Simulation summary

Task: estimate the SevenNet-0 (machine-learned potential) result for ordered Mg$_{0.25}$Cd$_{0.5}$Zn$_{0.25}$Se [R3m, No. 160].
Answer: E$_{f}$ -0.80 eV/atom

Q: What does DFT (PBE) give for Pb$_{2}$ZrSnO$_{6}$ [Pmm2, No. 25]?
A: The E$_{f}$ is -1.87 eV/atom.

Task: estimate the DFT (PBE) result for La$_{4}$Se$_{3}$S$_{2}$O$_{2}$ [Amm2, No. 38].
Answer: E$_{f}$ -2.14 eV/atom

Q: What does rev-vdW-DF2 give for γ-zirconium monohydride?
A: The E$_{f}$ is -0.45 eV/atom.

Q: What does DFT (LDA) give for RuFe$_{5}$Pt$_{2}$ [Cmmm, No. 65] (remark: doubtful: it includes the strain energy of another functional's geometry)?
A: The E$_{f}$ is 0.07 eV/atom.

Q: What does DFT (PBE) give for Cd$_{4}$BeZnSe$_{2}$Te$_{4}$ [P3m1, No. 156] (remark: doubtful: it includes the strain energy of another functional's geometry)?
A: The E$_{f}$ is -0.34 eV/atom.

Task: estimate the MACE-MPA-0 (machine-learned potential) result for AgAl5 [P2/m].
Answer: E$_{f}$ 0.00 eV/atom

Q: What does DFT (PBE) give for Li$_{2}$Ta$_{2}$O$_{3}$Te$_{3}$ [R3, No. 146] (remark: doubtful: it includes the strain energy of another functional's geometry)?
A: The E$_{f}$ is -1.20 eV/atom.

Task: estimate the RPBE result for ordered Ta$_{0.5}$Nb$_{0.5}$O$_{2}$ [Cmmm, No. 65] (remark: doubtful: it includes the strain energy of another functional's geometry).
Answer: E$_{f}$ -2.30 eV/atom

Q: What does DFT (PBEsol) give for zinc metastannate [R32, No. 155] (optimized starting from the rhombohedral R3 phase)?
A: The E$_{f}$ is -1.61 eV/atom.

Q: What does PET-OMat-S (machine-learned potential) give for CsAg$_{3}$S$_{2}$ [C2/m, No. 12]?
A: The E$_{f}$ is -0.41 eV/atom.

Q: What does DFT (PBEsol) give for Ta2Nb3As5 [C2/m]?
A: The E$_{f}$ is -0.27 eV/atom.

Q: What does r2SCAN+D3(BJ) give for Sr$_{6}$GaN$_{5}$ [P6$_{3}$/mcm, No. 193]?
A: The E$_{f}$ is -0.83 eV/atom.

Task: estimate the revPBE result for LiAlCo$_{4}$Se$_{8}$ [F$\bar{4}$3m, No. 216].
Answer: E$_{f}$ -0.41 eV/atom

Task: estimate the DFT (PBE) result for RuPdSi4 [R-3m].
Answer: E$_{f}$ -0.22 eV/atom

Q: What does SevenNet-0 (machine-learned potential) give for Ba$_{3}$Sc$_{2}$O$_{5}$F$_{2}$ [I4/mmm, No. 139]?
A: The E$_{f}$ is -3.38 eV/atom.

Q: What does MACE-MPA-0 (machine-learned potential) give for PtBi$_{4}$ [P4/nbm, No. 125]?
A: The E$_{f}$ is -0.14 eV/atom.

Task: estimate the SCAN result for ordered Mg$_{2}$Ge$_{0.5}$Si$_{0.5}$O$_{4}$ [F$\bar{4}$3m, No. 216].
Answer: E$_{f}$ -2.87 eV/atom

Q: What does DFT (LDA) give for Sb$_{4}$NI [P3m1, No. 156]?
A: The E$_{f}$ is 0.21 eV/atom.

Q: What does DFT (PBE) give for GaAl2Sb3 [P3m1]?
A: The E$_{f}$ is -0.18 eV/atom.

Q: What does revPBE give for Ti$_{4}$VCN$_{4}$ [Immm, No. 71] (remark: doubtful: it includes the strain energy of another functional's geometry)?
A: The E$_{f}$ is -1.49 eV/atom.

Q: What does MACE-MPA-0 (machine-learned potential) give for MoPd$_{2}$NiGe$_{2}$ [P$\bar{4}$m2, No. 115]?
A: The E$_{f}$ is -0.23 eV/atom.

Task: estimate the PET-OMAD-S (machine-learned potential) result for ordered MgZr$_{0.5}$Ti$_{0.5}$S$_{3}$ [R3, No. 146].
Answer: E$_{f}$ -1.42 eV/atom

Q: What does SCAN give for Sn$_{3}$PtSe$_{8}$ [P$\bar{3}$m1, No. 164] (remark: doubtful: it includes the strain energy of another functional's geometry)?
A: The E$_{f}$ is -0.35 eV/atom.